With r²SCAN+rVV10, we obtain for non-crystalline Si₇₀N₃₀ (at.%, ρ = 2.268 g/cm³) (remark: a learned potential made the glass; this method failed its lab check; its conductivities tend to be low) a thermal conductivity at 600 K from Allen-Feldman theory of 0.819 W/m·K.